Task: estimate the harmonic transition-state theory on RPBE//rev-vdW-DF2 result for the reaction TiCpCl3* → TiCl3* + (Cp)* on Si-terminated C54-TiSi2(111) precovered with 3.7 N(CH3)2 per nm² (in-plane cell area 1.36 nm²) (remark: the surface itself rearranges; the layer rearranges into a higher form than its reference, and a lower one may exist; a lower path may have been missed; only an estimate, as no saddle converged; may be too fast, as any rise to the separated fragments isn't counted).
Answer: base-10 logarithm of the reaction probability per incident gas molecule at 300 °C, if not blocked by the layer -41.3

Q: What does harmonic transition-state theory on optB88-vdW//rev-vdW-DF2 give for N2H4* → 2 NH2* on F-precovered Mo(321) (10.8 F/nm²) (in-plane cell area 1.11 nm²) (remark: the same calculation in rev-vdW-DF2 missed its lab check on clean surfaces' barriers; any barrier to entering the layer is left out)?
A: The base-10 logarithm of the reaction probability per incident gas molecule at 300 °C, if not blocked by the layer is 0.0.

Q: What does harmonic transition-state theory on RPBE//rev-vdW-DF2 give for the reaction SiH(CH3)3* → SiH(CH3)2* + CH3* on Ir(111) precovered with 7.8 Si per nm² (1.03 nm² cell) (remark: may be too fast, as any rise to the separated fragments isn't counted)?
A: The reactive sticking coefficient at 300 °C (log10) is -18.0.

Task: estimate the harmonic transition-state theory on optB88-vdW//rev-vdW-DF2 result for the surface reaction CH3OH_ads → CH3O_ads + H_ads on Ru(10-15) with 8.9 × 10¹⁴ cm⁻² of preadsorbed CO (in-plane cell area 1.35 nm²) (remark: the same calculation in rev-vdW-DF2 missed its lab check on clean surfaces' barriers; the layer rearranges into a higher form than its reference, and a lower one may exist; the search may have missed a lower arrangement of the layer; any barrier to entering the layer is left out).
Answer: base-10 logarithm of the reaction probability per incident gas molecule at 300 °C, if not blocked by the layer -0.4

Task: estimate the harmonic transition-state theory on RPBE//rev-vdW-DF2 result for the reaction Cu(hfac)(vtms)* → Cu(hfac)* + vtms* on Al-terminated θ-CuAl2(001) precovered with 13.7 H per nm² (1.83 nm² cell, hfac: hexafluoroacetylacetonate, vtms: vinyltrimethylsilane, SiC5H12) (remark: the barrier may be far too high, as the path may not begin at the reactant's lowest pose; the saddle has no imaginary mode on a rigid slab; the surface itself rearranges; the layer rearranges into a higher form than its reference, and a lower one may exist; may include a further rebuilding of the surface; may be too fast, as any rise to the separated fragments isn't counted; further bonds break past the saddle).
Answer: base-10 logarithm of the reaction probability per incident gas molecule at 300 °C, if not blocked by the layer -23.3

Q: What does harmonic transition-state theory on optB88-vdW//rev-vdW-DF2 give for the reaction chd* → cyclo[CH2CHCHCHCHCH]* + H* on Rh(111) precovered with 1.9 (MeCp) per nm² (1.57 nm² cell, chd: 1,3-cyclohexadiene) (remark: the same calculation in rev-vdW-DF2 missed its lab check on clean surfaces' barriers; any barrier to entering the layer is left out; the saddle is mainly another motion than the bond's breaking; may be too fast, as any rise to the separated fragments isn't counted)?
A: The base-10 logarithm of the reaction probability per incident gas molecule at 300 °C, if not blocked by the layer is 0.0.

Q: What does harmonic transition-state theory on optB88-vdW//rev-vdW-DF2 give for SiH3CH3* → CH3* + SiH3* on silicon-terminated tetragonal MoSi2(112) with 16.9 preadsorbed F/nm² (in-plane cell area 1.24 nm²) (remark: the same calculation in rev-vdW-DF2 missed its lab check on clean surfaces' barriers; the layer has a lower arrangement that the search missed; the surface itself rearranges; the layer rearranges into a higher form than its reference, and a lower one may exist; may include a further rebuilding of the surface)?
A: The base-10 logarithm of the reaction probability per incident gas molecule at 300 °C, if not blocked by the layer is -31.8.

Q: What does harmonic transition-state theory on rev-vdW-DF2 give for the reaction Co(tmeda)Cl2* → CoCl2* + tmeda* on Co/Si-terminated CoSi(100) precovered with 6.4 Cl per nm² (1.56 nm² cell, tmeda: tetramethylethylenediamine) (remark: this method missed its lab check on clean surfaces' barriers; the barrier may be far too high, as the path may not begin at the reactant's lowest pose; any barrier to entering the layer is left out; only an estimate, as no saddle converged; may be too fast, as any rise to the separated fragments isn't counted)?
A: The base-10 logarithm of the reaction probability per incident gas molecule at 300 °C, if not blocked by the layer is -2.0.

Q: What does harmonic transition-state theory on r2SCAN+rVV10//rev-vdW-DF2 give for the reaction Ni(Me-amd)2* → Ni(CH3NC(CH3)NCH2)(Me-amd)* + H* on Ni/Si-terminated NiSi(111) precovered with 3.9 I per nm² (1.54 nm² cell, Me-amd: N,N'-dimethylacetamidinate) (remark: the same calculation in rev-vdW-DF2 missed its lab check on clean surfaces' barriers; the barrier may be far too high, as the path may not begin at the reactant's lowest pose; the layer rearranges into a higher form than its reference, and a lower one may exist; may be too fast, as any rise to the separated fragments isn't counted)?
A: The base-10 logarithm of the reaction probability per incident gas molecule at 300 °C, if not blocked by the layer is 0.0.

Q: What does harmonic transition-state theory on RPBE//rev-vdW-DF2 give for the reaction ScCl3* → ScCl2* + Cl* on Al/Sc-terminated Al3Sc(111) precovered with 3.4 CH3CH(CH2)CH3 per nm² (1.16 nm² cell) (remark: the saddle has no imaginary mode on a rigid slab; the layer rearranges into a higher form than its reference, and a lower one may exist; may be too fast, as any rise to the separated fragments isn't counted)?
A: The base-10 logarithm of the reaction probability per incident gas molecule at 300 °C, if not blocked by the layer is -16.0.

Task: estimate the harmonic transition-state theory on optB88-vdW//rev-vdW-DF2 result for the reaction Ni(CO)4* → Ni(CO)3* + CO* on Ni-terminated δ-Ni2Si(100) (axes b < a < c) precovered with 5.7 CH3 per nm² (1.05 nm² cell) (remark: the same calculation in rev-vdW-DF2 missed its lab check on clean surfaces' barriers; the layer rearranges into a higher form than its reference, and a lower one may exist; the saddle is mainly another motion than the bond's breaking; may be too fast, as any rise to the separated fragments isn't counted).
Answer: base-10 logarithm of the reaction probability per incident gas molecule at 300 °C, if not blocked by the layer 0.0